DFT results

Within PBEsol, a (0001) slab of hexagonal Ru₃W (No. 194) (6.5 Å slab) is found to have an average nearest-neighbour interatomic distance of 2.597 Å, an extent of the slab's atomic coordinates along the surface normal of 4.189 Å and a minimum interatomic distance of 2.567 Å.

A (11-20) slab of alpha-BeO (10.8 Å slab) was studied in PBEsol, where its average nearest-neighbour interatomic distance equals 1.602 Å, its extent of the slab's atomic coordinates along the surface normal equals 9.388 Å and its minimum interatomic distance equals 1.524 Å.

A (10-11) slab of trigonal Te (No. 152) (11.6 Å slab) was studied in PBE, where its average nearest-neighbour interatomic distance equals 2.788 Å, its extent of the slab's atomic coordinates along the surface normal equals 12.62 Å and its minimum interatomic distance equals 2.657 Å.

The (100) surface of Cu3Se2 (P-421m) (9.6 Å film) was studied in PBE, where its average nearest-neighbour interatomic distance equals 2.364 Å, its extent of the slab's atomic coordinates along the surface normal equals 9.313 Å and its minimum interatomic distance equals 2.316 Å.

The (11-20) surface of Zn3SSe2 (P3m1) (4.0 Å film) was studied in PBE, where its average nearest-neighbour interatomic distance equals 2.337 Å, its extent of the slab's atomic coordinates along the surface normal equals 2.485 Å and its minimum interatomic distance equals 2.268 Å.

Within PBE, a (11-20) slab of rhombohedral ordered In₀.₅Al₀.₅P₀.₅Sb₀.₅ (No. 160) (8.5 Å slab) is found to have an average nearest-neighbour interatomic distance of 2.525 Å, an extent of the slab's atomic coordinates along the surface normal of 7.769 Å and a minimum interatomic distance of 2.374 Å.

A (001) film of Zr2Ag (about 12 Å thick, with Ti for the outermost Zr) was studied in PBEsol, where its average nearest-neighbour interatomic distance equals 2.852 Å, its out-of-plane distance between the outermost atoms equals 9.258 Å and its minimum distance d_min from a substitution site to any atom in the rest of the slab equals 2.760 Å.

A (110)-oriented film of InTe (thickness ≈ 11 Å, Ge substituted for the outermost In) was studied in PBE, where its average nearest-neighbour interatomic distance equals 2.962 Å, its out-of-plane distance between the outermost atoms equals 8.559 Å and its minimum distance d_min from a substitution site to any atom in the rest of the slab equals 2.858 Å.

A (100) slab of orthorhombic MnMo (No. 65) (9.3 Å slab) was studied in PBE, where its average nearest-neighbour interatomic distance equals 2.549 Å, its extent of the slab's atomic coordinates along the surface normal equals 8.014 Å and its minimum interatomic distance equals 2.462 Å.

Within PBE, a (100) slab of tetragonal Cd₂Te₃Zn (No. 119) (9.1 Å slab) is found to have an average nearest-neighbour interatomic distance of 2.734 Å, an extent of the slab's atomic coordinates along the surface normal of 7.432 Å and a minimum interatomic distance of 2.628 Å.

The (100) surface of AlNO4 (P21) (11.6 Å film) was studied in PBEsol, where its average nearest-neighbour interatomic distance equals 1.421 Å, its extent of the slab's atomic coordinates along the surface normal equals 10.26 Å and its minimum interatomic distance equals 1.238 Å.

The (110) surface of antifluorite Na2S (Fm-3m) (11.6 Å film) was studied in PBE, where its average nearest-neighbour interatomic distance equals 2.790 Å, its extent of the slab's atomic coordinates along the surface normal equals 9.152 Å and its minimum interatomic distance equals 2.760 Å.

Within PBE, a (001) slab of rutile O₂Rh (7.8 Å slab) is found to have an average nearest-neighbour interatomic distance of 1.916 Å, an extent of the slab's atomic coordinates along the surface normal of 6.305 Å and a minimum interatomic distance of 1.883 Å.

Within PBEsol, a (11-20) slab of hexagonal CdLiSn (No. 194) (4.8 Å slab) is found to have an average nearest-neighbour interatomic distance of 2.916 Å, an extent of the slab's atomic coordinates along the surface normal of 2.703 Å and a minimum interatomic distance of 2.834 Å.

The (110) surface of RuCuAl2 (P4/mmm) (8.7 Å film) was studied in PBE, where its average nearest-neighbour interatomic distance equals 2.558 Å, its extent of the slab's atomic coordinates along the surface normal equals 6.681 Å and its minimum interatomic distance equals 2.501 Å.

Within PBEsol, a (11-20)-oriented film of AlGa₂P₂Sb (thickness ≈ 8 Å, indices referred to the ordered cell, Bi substituted for the outermost Sb) is found to have an average nearest-neighbour interatomic distance of 2.392 Å, an out-of-plane distance between the outermost atoms of 7.458 Å and a minimum distance d_min from a substitution site to any atom in the rest of the slab of 2.674 Å.

Within PBE, a (0001) slab of hexagonal close-packed Lu (13.7 Å slab) is found to have an average nearest-neighbour interatomic distance of 3.381 Å, an extent of the slab's atomic coordinates along the surface normal of 10.89 Å and a minimum interatomic distance of 3.371 Å.

Within PBEsol, a (100) slab of orthorhombic GeN₂Zn (5.4 Å slab) is found to have an average nearest-neighbour interatomic distance of 1.802 Å, an extent of the slab's atomic coordinates along the surface normal of 3.863 Å and a minimum interatomic distance of 1.763 Å.

Within PBE, the (001) surface of KMnS2 (C2/c) (7.3 Å film) is found to have an average nearest-neighbour interatomic distance of 2.458 Å, an extent of the slab's atomic coordinates along the surface normal of 6.528 Å and a minimum interatomic distance of 2.114 Å.

Within PBEsol, a (010) slab of orthorhombic ordered W₀.₅Mo₀.₅ (No. 65) (8.9 Å slab) is found to have an average nearest-neighbour interatomic distance of 2.655 Å, an extent of the slab's atomic coordinates along the surface normal of 6.522 Å and a minimum interatomic distance of 2.650 Å.

A (11-20)-oriented film of MoN (thickness ≈ 7 Å, Ti substituted for the outermost Mo) was studied in PBE, where its average nearest-neighbour interatomic distance equals 2.095 Å, its out-of-plane distance between the outermost atoms equals 5.468 Å and its minimum distance d_min from a substitution site to any atom in the rest of the slab equals 2.015 Å.

A (100) slab of tetragonal As₃Ca₂CsRb₄ (No. 139) (8.2 Å slab) was studied in PBE, where its average nearest-neighbour interatomic distance equals 3.305 Å, its extent of the slab's atomic coordinates along the surface normal equals 7.704 Å and its minimum interatomic distance equals 2.844 Å.

Within PBE, a (100) slab of orthorhombic Co₂Fe₃Ti (No. 65) (6.0 Å slab) (remark: doubtful) is found to have an average nearest-neighbour interatomic distance of 2.468 Å, an extent of the slab's atomic coordinates along the surface normal of 4.204 Å and a minimum interatomic distance of 2.429 Å.

Within PBE+D3(BJ), a two-dimensional structure of rhombohedral S₂Ta (No. 166) (5L) is found to have an average nearest-neighbour interatomic distance of 2.468 Å, an out-of-plane distance between the outermost atoms of 26.85 Å and a mean interlayer spacing ⟨d⟩ of 5.937 Å.